Computed values

## CdHgTe2 (Pmc21, no. 26), (110) facet, 11.9 Å thick film
DFT-PBEsol results
surface energy: 0.19 J/m²

## TiTaSi2 (R-3m), neutral Ta-on-Ti antisite, 28-atom cell, from the pure elements
DFT-PBE results
formation energy: 0.86 eV

## K2SnO3 (Pnma)
DFT (LDA) results
electron effective mass: 0.41 electron masses

## InGa3TeSe3 (P3m1, no. 156), V_Ga^× defect (next to 1 Ga and 3 Se), -0.75% biaxial epitaxial strain on (0001) (ordered-phase indexing), 32-atom simulation cell, elemental phases as reference
r2SCAN+D4 results
remark: doubtful: it includes the strain energy of another functional's geometry
formation energy: 1.60 eV

## TaN (I41md, no. 109)
DFT-PBEsol results
calculated band gap: 0.54 eV
lab value: TaN (ε, hexagonal, P-62m): band gap = 0 eV (a metal, no gap)

## InSb3Te6 (Cm), sheet, 1 layer
PBE+D3(BJ) results
mean distance to the nearest neighbour: 2.987 Å
height between the outermost atoms: 7.359 Å
lattice constant a: 4.250 Å
lattice constant b: 7.294 Å

## rucklidgeite (PbBi2Te4) (R-3m), sheet, 1 layer
rev-vdW-DF2 results
electron affinity: 4.56 eV

## Ag2InSn (P4/mmm, no. 123)
DFT-PBE results
formation energy: 0.05 eV per atom

## MgCdHgTe3 (Imm2, no. 44), V_Te^× defect (next to 2 Cd and 2 Mg), 30 atoms/cell
HSEsol results
calculated widest gap near the Fermi level: 1.579 eV
calculated gap between filled and empty levels: 1.579 eV

## Li2La2Si2Ge (Cmc21)
PET-MAD-S 1.6 (machine-learned potential) results
shear modulus (Hill average): 39.94 GPa
Young's modulus (Hill average): 98.29 GPa
highest zone-centre vibration of the computed cell: 433.1 cm⁻¹
energy of mixing from Li2La2Ge3 and Li2La2Si3 in the Cmcm structure: 17.94 meV/atom
Poisson's ratio (Hill average): 0.230
longitudinal speed of sound in a polycrystal: 4.943 km/s

## PdTeSe (P3m1, no. 156), (11-20) facet, 5.9 Å thick film
DFT (r2SCAN) results
calculated band gap: 0.00 eV

## chalcopyrite CuGaS2 (I-42d), (110) surface, 5.7 Å film
DFT-PBE results
calculated band gap: 1.04 eV
lab value: bulk CuGaS2 (chalcopyrite, I-42d): band gap = 2.5 eV (298 K)

## MoSeTe (P-3m1, no. 164), 2D sheet, number of layers: 2
rVV10 results
calculated smallest direct gap: 1.261 eV

## CeTe (Fm-3m, no. 225), (001) facet, 12.5 Å thick film
DFT-PBEsol results
surface energy: 0.52 J/m²

## KHgSb (P63/mmc, no. 194), Hg_Sb^× defect, 24 atoms/cell
DFT-PBE results
remark: doubtful: a missing or small moment may come from starting with too little spin, or none
net spin moment of the cell: 0.000 μB
largest spin moment on one atom: 0.000 μB

## Hg (P6/mmm), Mg substituting for Hg (11-fold site), 1 in 27
DFT-PBEsol results
remark: doubtful
lattice constant a: 5.225 Å
lattice constant c: 3.043 Å

## TaSiC2 (P3m1), neutral Si vacancy (site 1 of 3), 36-atom cell
DFT-PBE results
density of states within about 0.4 eV of the Fermi level: 0.326 states/eV per atom

## PdTa2S3Se3, 2D sheet
DFT-PBE results
density of states within about 0.4 eV of the Fermi level: 0.147 states/eV per atom

## InGa3Se4 (P3m1), Sn substituting for Ga (site 3 of 3), 16.7% Sn
r2SCAN+D3(BJ) results
remark: doubtful
net spin moment of the cell: 0.011 μB
largest spin moment on one atom: 0.001 μB

## Pt2NiTe3 (C2/m, no. 12), (100) facet, 8.3 Å thick film
PW91 results
density of states within about 0.2 eV of the Fermi level: 0.545 states/eV per atom

## rhombohedral BaTiO3 (R3m, no. 160), V_Ba^× defect, 35-atom supercell at +1.2% equibiaxial strain parallel to (0001), pure elements as reservoirs
MACE-MPA-0 (machine-learned potential) results
formation energy: 8.27 eV

## PbSiGe2 (R3m, no. 160), (11-20) facet, 8.3 Å thick film
DFT-PBEsol results
mean distance to the nearest neighbour: 2.489 Å
distance between the film's outermost nuclei: 7.571 Å
shortest distance between two atoms: 2.407 Å

## NbSi2 (P3212), neutral Si vacancy, 27-atom cell, Si-rich
SevenNet-l3i5 (machine-learned potential) results
formation energy: 1.82 eV

## NbWMo (P3m1, no. 156), (11-20) facet, 6.7 Å thick film
DFT (r2SCAN) results
remark: doubtful: it includes the strain energy of another functional's geometry
surface energy: 3.06 J/m²